| Compound | Case | Functional | Mean length of its Hf-F bonds to the surface (before the kick) [Å] | Length of its Hf-O bond to the surface (before the kick) [Å] | Hf-F bond length within the group (before the kick) [Å] | Total Bader charge of the group (before the kick) [e] | Bader charge of the kicked Hf (before the kick) [e] | Mean Bader charge of the F bonded to it (before the kick) [e] |
|---|---|---|---|---|---|---|---|---|
| fluorinated monoclinic HfO2(-111), with 18.3 F per nm², then modified (O replaced by 2 F: 2.3 per nm²) | recoil ejection of HfF from the surface, outward normal recoil of the whole HfF group, 4 Hf-F and 1 Hf-O bonds to the surface, Hf 2.01 Å below the highest atom, 1.31 nm² cell at 0 K | r2SCAN meta-GGA | 2.11 | 1.97 | 1.86 | 2.09 | 2.73 | -0.72 |